Calculated properties

* Hf5TiN6 in R32, #155, Pb_Hf (site 1 of 2), 1 in 20: SOGGA11 (remark: doubtful: it includes the strain energy of another functional's geometry) substitutional energy 7.33 eV
* rhombohedral BaBiO3 in R-3, Ta substituting for Ba, 1 in 8: PET-OMat-S (machine-learned potential) substitutional energy -1.80 eV
* Ba4Hf3O10 in I4/mmm, #139, Sr_Ba (9-fold site), 1 in 8: PET-OMAD-S+D3(BJ) (machine-learned potential) substitutional energy 0.00 eV
* Nb3WSeTe7 in Cm, Sb substituting for Nb (site 2 of 3), 1 in 9: BEEF-vdW (remark: doubtful: it includes the strain energy of another functional's geometry) substitutional energy 2.81 eV
* La2PtPdP2 in P-6m2, #187, Se_P (next to 3 Pd), 1 in 8: r²SCAN substitutional energy -0.11 eV
* K2MgCl2I2 in I4/mmm, #139, S_Cl, 1 in 10: SCAN+rVV10 (remark: doubtful: it includes the strain energy of another functional's geometry) substitutional energy 2.72 eV
* Ti3Al in I4/mmm, #139, Zn_Al, 1 in 9: HSE06 substitutional energy 0.73 eV
* wurtzite BP, Li_B, 1 in 24: LDA (remark: doubtful: it includes the strain energy of another functional's geometry) substitutional energy 3.55 eV
* Mg2CuGaS4 in I-42m, #121, As_S, 1 in 16: r2SCAN+D3(BJ)-ATM (remark: doubtful: it includes the strain energy of another functional's geometry) substitutional energy 2.76 eV
* MgYCu in Pbcm, #57, Au_Mg, 1 in 8: MACE-MPA-0 (machine-learned potential) substitutional energy -1.24 eV
* V2Ir3Al in P4/mmm, #123, Cd_Al, 1 in 4: PET-OMat-S (machine-learned potential) substitutional energy 2.79 eV
* NaP2SbS6 in P2_1, #4, Ge_P (site 1 of 2), 1 in 8: r2SCAN+D3(BJ)-ATM (remark: doubtful: it includes the strain energy of another functional's geometry) substitutional energy 1.18 eV